Computed values

Compound & Space group & Functional & Remark & Alloy formation enthalpy from the Pm$\bar{3}$m parent compounds ScAg and ScCu [meV per atom] \\
\hline
Sc$_4$Cu$_3$Ag & No. 229 & WC & doubtful: it includes the strain energy of another functional's geometry & 21.31 \\